Task: estimate the GGA-PBEsol result for γ-LiAlO$_2$ ((001) biaxial strain, ε = +0.5%).
Answer: conduction-band effective mass 0.47 m_0